DFT results

Q: What does PBEsol+D3 give for Cu2HgSiS2Se2 (Fmm2)?
A: The m_h* (harmonic average over directions) is 0.327 m_0.

Q: What does SCAN give for Pd₂CuGa (No. 123) (-0.8% biaxial strain in the (001) plane)?
A: The calculated E_g is 0.00 eV.

Task: estimate the rVV10 result for Ge₂H₄O₂SSe (No. 7).
Answer: volume per atom 14.8 Å^3/atom

Q: What does DFT (PBEsol) give for Au₂CuSb (No. 123) (remark: without LO-TO splitting)?
A: The ω_max(Γ) is 162 cm^-1.

Task: estimate the r2SCAN meta-GGA result for Ag₇Al (No. 225).
Answer: D(E) averaged from about 0.2 eV below to about 0.2 eV above E_F 0.189 states/eV per atom

Task: estimate the HSE06 hybrid DFT result for WNi₃ (No. 223).
Answer: calculated E_g 0.00 eV

Task: estimate the rev-vdW-DF2 result for Ti2NbSiGe5 (C2).
Answer: D(E) averaged from about 0.2 eV below to about 0.2 eV above E_F 0.340 states/eV per atom

Q: What does N12 give for IrCu₃ (No. 12) (+2% biaxial strain in the (001) plane, other dimensions held)?
A: The D(E) averaged from about 0.2 eV below to about 0.2 eV above E_F is 0.708 states/eV per atom and the average Fermi velocity is 3.640 10⁵ m/s.

Q: What does WC give for CdMnAu2 (Fm-3m)?
A: The volume per atom is 17.1 Å^3/atom.

Q: What does DFT (PBEsol) give for PdGe (palladium monogermanide) (No. 194)?
A: The D(E) averaged from about 0.2 eV below to about 0.2 eV above E_F is 0.532 states/eV per atom, the average Fermi velocity is 6.612 10⁵ m/s, the G_Hill is 26.30 GPa, the VRH-averaged elastic modulus E is 74.32 GPa, the relative total energy (Pnma phase taken as zero) is 114.6 meV atom⁻¹ and the Voigt-Reuss-Hill Poisson ratio ν_VRH is 0.413.

Q: What does HSE06+D3(BJ) give for C₇H₃F₂Sb (No. 11)?
A: The formation energy from the elements is -0.09 eV/atom.

Task: estimate the MACE-MPA-0 (machine-learned potential) result for MgHgSn2O6 (R3).
Answer: incompressibility 129 GPa

Task: estimate the optB86b-vdW result for ordered SrMn₂Si₁.₅Ge₀.₅ (No. 38).
Answer: magnetization M 0.76 μB/atom

Q: What does DSH give for H₂CdF₄ (No. 12) (at 5 GPa)?
A: The calculated E_g (direct) is 10.64 eV.

Q: What does WC give for La₂CuP₂O (No. 12) (-1% biaxial strain in the (001) plane)?
A: The calculated E_g is 0.00 eV.

Task: estimate the HSE06 hybrid DFT result for Zr4C3P (R-3m).
Answer: calculated E_g 0.00 eV

When unstrained TiS2 (P-3m1) is measured, the band gap is 0.2 eV (approximate, degenerate semiconductor).
Task: estimate the sX-LDA result for 1T-TiS2 (P-3m1) (+2% uniaxial strain along [0001]).
Answer: calculated E_g 0.41 eV

Task: estimate the BEEF-vdW result for NaBiCl₆ (No. 166).
Answer: calculated E_g (direct) 0.485 eV

Task: estimate the r2SCAN meta-GGA result for Zr₃Ti₃GaBi₂ (No. 189) (+0.8% biaxial strain in the (0001) plane).
Answer: ε_zz (z normal to the (0001) plane) -0.626 %

Q: What does r2SCAN meta-GGA give for YNiAl3 (Pnma) (+1.5% uniaxial strain along [010])?
A: The volume per atom is 17.5 Å^3/atom.

Task: estimate the BLYP result for ZrMnIr (No. 74).
Answer: magnetization M 0.00 μB/atom

Task: estimate the r2SCAN meta-GGA result for Ta₅Nb₂ (No. 139) (-4.5% biaxial strain in the (001) plane) (remark: doubtful: the average over energy may be far from the value at the Fermi level itself, and can even change the other way).
Answer: D(E) averaged from about 0.2 eV below to about 0.2 eV above E_F 1.270 states/eV per atom

Q: What does r2SCAN meta-GGA give for Cd2Zn6SeSTe6 (Cm)?
A: The calculated E_g is 1.29 eV.

Q: What does MACE-MPA-0 (machine-learned potential) give for Ga₂SiO₅ (No. 62) (at 6 GPa)?
A: The volume per atom is 11.2 Å^3/atom.

Task: estimate the MACE-MPA-0 (machine-learned potential) result for LiTiPt₂ (No. 123) (remark: without LO-TO splitting).
Answer: ω_max(Γ) 467 cm^-1

Q: What does BEEF-vdW give for NbVN (P4/nmm)?
A: The C44 is 117.5 GPa, the Voigt-Reuss-Hill Poisson ratio ν_VRH is 0.264, the polycrystalline longitudinal sound velocity is 7.786 km/s, the shear sound speed (polycrystalline) is 4.407 km/s and the θ_D^el is 641.0 K.

In the lab, SnS (Pnma) shows a formation enthalpy of -100 kJ/mol (298 K).
Task: estimate the PET-OMat-S (machine-learned potential) result for SnS (stannous sulfide) (No. 31) (remark: doubtful: it includes the strain energy of another functional's geometry).
Answer: formation energy from the elements -0.43 eV/atom

Task: estimate the r2SCAN+D3(BJ) result for LaGeTe₃ (No. 162).
Answer: volume per atom 36.9 Å^3/atom

Task: estimate the r2SCAN meta-GGA result for IrCo₂AgAl₄ (No. 166) (on the lattice of IrCo2NiAl4).
Answer: nearest-neighbor distance averaged over all atoms 2.460 Å and avg. NN distance at the Ag site (8 neighbors) 2.531 Å

Task: estimate the vdW-DF2 result for BaPb₂Te₃ (No. 164) (remark: without LO-TO splitting).
Answer: ω_max(Γ) 115 cm^-1

Task: estimate the HSE12 result for NiMo (No. 221).
Answer: D(E) averaged from about 0.2 eV below to about 0.2 eV above E_F 0.520 states/eV per atom and average Fermi velocity 6.716 10⁵ m/s

Task: estimate the TPSS result for Ta₃Ni₄ (No. 139) (+2% uniaxial strain along [100]).
Answer: D(E) averaged from about 0.2 eV below to about 0.2 eV above E_F 0.520 states/eV per atom